DFT results

compound & space group & theory & remark & result \\
\hline
cubic Mg₄La₄CdHg₃In₄ & P-43m & HSE06 & - & volume 26.3 Å³ per atom \\
Mn2AlPt & P4/mmm & OFR2 & not the ground state & magnetic moment 1.76 μB per atom \\